We ran HSE06 on Zn on Al's site next to a vacancy of O in alpha-Al2O3 (space group R-3c) (charge 0, spin 1/2, about C1 symmetry, nucleus: Al with 5 O at 1.83 to 1.95 Å, 3.09 Å from the atom with the most spin) (remark: the isotropic part lacks core polarization) and found that its isotropic ²⁷Al HFCC is 135 MHz and its axial part b of the aluminum-27 hyperfine interaction (A∥ = A_iso + 2b) is 12.9 MHz.

We ran ωB97M-V/SMD//B3LYP-D4 on the aqueous cleavage of the Ta-O bond of TaO(OH)2-OTaO(OH)2 (a cluster model of Ta2O5) by HF2⁻ (2 further explicit waters, etchant at 1 mol/L, an alternative to the lowest path found, a path on which the metal first binds the new group) (remark: this method missed its lab check; the vibrations don't confirm a saddle; the metal has fewer neighbors than in many solids, so may react far more easily than its film; the metal may hold too few waters; ωB97M-V's barriers on metals are below measured ones; forms with a further bridge, which can be much lower, were left out) and found that its largest free energy barrier at 25 °C measured from the reactants or any preceding minimum is 72.0 kJ mol⁻¹.

We ran PBEsol ΔSCF on r²SCAN+rVV10 geometries on an O atom (bonded to C; 4.7 Å above the adsorbate-free surface's top heavy atom) of intact adsorbed Mo(CO)6 on ZnO(0001) (wurtzite, hydroxylated, 5.6 bridging OH/nm²) (coverage 0.92 per nm²) (remark: not checked against measurements; the slab has an unscreened polarization field; a bond of the surface opens) and found that its core-level O 1s binding-energy shift relative to O bonded to C in gaseous hexacarbonylmolybdenum is -3.98 eV.

We ran r²SCAN+rVV10 on the band of the twist of NH2 bonded to Hf and Si (the higher in wavenumber of 2 such; one mode per cell) at the reacting site after the step N-H* + N-HfCl3* → (N)2HfCl2* + HCl (earlier: HfCl4 binds at N-H and loses Cl as HCl) on β-Si₃N₄(0001) functionalized with NH₂ at 6.0/nm² and NH at 6.0/nm² (1.5 nm² cell) (remark: such values missed their lab check in r2SCAN+rVV10; the product may have lower forms) and found that its harm. freq. is 939 cm⁻¹ and its harmonic frequency with H replaced by D is 742 cm⁻¹.

When a nearest-neighbor N_O–Hᵢ pair in bixbyite In₂O₃ (net spin 0 μB at charge +2 and 1 μB at charge +1, in a metastable form at charge +2) is calculated with HSE06 (remark: one charge is never the lowest (negative U); a lower electronic state was found; from an extrapolated curve; such values missed their lab check), the reorganisation energy λ for q = +1, starting at the q = +2 equilibrium geometry is 3.39 eV.

We ran harmonic transition-state theory on optB88-vdW//rev-vdW-DF2 on the reaction SiH2I2* → SiHI2* + H* on Si-terminated Mo3Si(110) precovered with 3.7 N(CH3)2 per nm² (1.35 nm² cell) (remark: the same calculation in rev-vdW-DF2 missed its lab check on clean surfaces' barriers; the layer rearranges into a higher form than its reference, and a lower one may exist; the search may have missed a lower arrangement of the layer) and found that its log10 of the forward rate coefficient in s⁻¹ at 200 °C is 10.1, its log10 of the forward rate coefficient in s⁻¹ at 300 °C is 10.7, its log10 of the forward rate coefficient in s⁻¹ at 400 °C is 11.0 and its log10 of the reverse rate coefficient in s⁻¹ per surface site at 300 °C, for unit coverages of the reacting species is 10.2.

We ran optB86b-vdW on r²SCAN geometries on Ag migration by the interstitial mechanism in W (space group Pm-3n) (remark: not checked against measurements) and found that its dissolution energy of Ag at the rate-limiting saddle point (reference: bulk silver) is 9.59 eV.

We ran r²SCAN+rVV10 on a cluster of 3 magnesium atoms on the bare (001) face of C54 TiSi₂ (lowest heaped or upright form) (remark: the thin slab distorts; the surface is metastable, as it has a lower form) and found that its minimum intra-cluster Mg-Mg bond length is 3.05 Å, its closest contact with a surface Si atom is 2.68 Å, its cluster net charge from Bader analysis is 1.82 e, its Σm_Hirshfeld over the cluster atoms (spin only) is 0.6 μ_B and its binding energy of the cluster to the surface, relative to the free cluster in the same frozen geometry (positive if bound) is 2.86 eV.

We ran r²SCAN+rVV10 on a substrate-free HfO₂ film 8 cation layers thick, cut parallel to the (-101) plane of the monoclinic P21/c crystal (with 5 H2O taken up on each face per 35 Å² cell) (remark: not checked against measurements) and found that its effective coordination number in cation layer 1 from the surface, averaged over both faces is 6.7, its effective coordination number in cation layer 2 from the surface, averaged over both faces is 6.8, its effective coordination number in cation layer 3 from the surface, averaged over both faces is 6.7 and its effective coordination number in cation layer 4 from the surface, averaged over both faces is 6.8.

When interstitial C near the interface of SiO2 on the polar faces of 4H-SiC (model 3) (3.6 Å into the 4H-SiC from interface 2, the C face, (000-1), of 4H-SiC against SiO2, bonded to 1 C + 3 Si at charge +2, bonded to 1 C + 3 Si at charge -2) is calculated with HSE06 (remark: one site in one model), the net magnetic moment (spin only) in charge state +1 is 1 μ_B, the shortest bond distance from the C atom, to a neighboring C, charge state +1 is 1.304 Å, the intrinsic atomic orbital charge, C atom, q = +1 is -0.69 e and the max. Hirshfeld spin per atom (C, q = +1) is 0.45 μ_B.

We ran r²SCAN ΔSCF on HSE06 geometries on an Al atom (bonded to 6 O at 1.86 to 2.06 Å; bonded to the added O; 2.4 Å into the amorphous Al2O3 from the interface) at interstitial O (charge -2; 3.4 Å into the amorphous Al2O3 from the interface) in a stack of o-Hf₀.₅Zr₀.₅O₂(100) on a-Al₂O₃ (remark: atoms' shifts narrowly missed their lab check; one small model of the interface; the alloy is an ordered stand-in; includes a wider rearrangement of the stack; a lower structure may be missing; the frozen core made Al's shifts 12% off in test molecules) and found that its aluminum 2p binding energy minus its average over the interior of the amorphous Al₂O₃ lacking the defect is -0.17 eV.

When a C atom (bonded to O and 2 C, and to Ru of the surface; C-O 1.39 Å, C-C 1.46 to 1.51 Å, C-surface Ru 2.32 Å; one of 2 alike) of intact adsorbed Ru(acac)3 on bare Ru(0001) slab (coverage 0.63 per nm²) is calculated with PBEsol ΔSCF on r²SCAN+rVV10 geometries (remark: not checked against measurements; partly dissociated, with a bond stretched by over 18%), the XPS chemical shift of C 1s vs. C bonded to 4 H in CH₄(g) (adsorbate-free surface work function added) is -0.27 eV.

We ran LDA on r²SCAN+rVV10 geometries on a T-phase (P4mm) PbZr₀.₅Ti₀.₅O₃ (001) layer between two grounded Al (001) contacts (16 cation planes thick, ending in (Zr,Ti)O2 below and PbO above, ordered alloy, fcc Al strained to fit the film, abrupt single-domain model, polarized toward the top interface) (remark: the same calculation in HSE06 missed its lab check; an electrode reconstructed; carriers spilled into the film in r2SCAN+rVV10, so barriers and fields reflect a pinned band edge, not the interface) and found that its electron barrier height for polarization directed away from the interface is -0.21 eV, its electron SBH at the interface on the head side of the polarization vector is 0.60 eV, its hole SBH at the interface on the tail side of the polarization vector is 2.54 eV and its hole Schottky barrier height with polarization pointing toward the interface is 1.73 eV.

When Mo adsorbed on free-standing single-layer MoSi₂N₄ is calculated with HSE06, the stable charge state, max. is 1 e and the lower limit of the stable charge-state range is 0.00 e.

When N on O's site next to interstitial H in α-quartz SiO2 (space group P3221) (net spin 1 μB at charge +1 and 0 μB at charge 0) is calculated with DD-r²SCAN (remark: such values missed their lab check), the free-to-bound emission linewidth at 0 K (electron capture in charge state +1) is 0.75 eV and the emission FWHM at 0 K for hole capture in charge state 0 is 0.73 eV.

We ran RPBE on Heᵢ diffusion in Ni (path: the lowest for long-range travel) and found that its E_m is 0.12 eV.